Simulation summary

Si(110)/SiO2/HfO2 system, Si dangling bond (backed by three Si, a centre of the Pb family) near the interface, 0.9 Å into the Si from interface 1, the upper (110) face of Si against SiO2, total charge 0, reaction: Si• + H2 → Si-H + H by HISS + transition-state theory with a kT/h prefactor (remark: one path at one site in one model; the released atom ends up bonded, not free; the same calculation in HSE06 missed its lab check) → log10 k_f (k_f in s⁻¹, ZPE-corrected) at 125 °C -2.3, log10 k_f (k_f in s⁻¹, ZPE-corrected) at 400 °C 4.2, common logarithm of the zero-point-corrected back-reaction rate in s⁻¹ at 125 °C 3.6, common logarithm of the zero-point-corrected back-reaction rate in s⁻¹ at 400 °C 7.6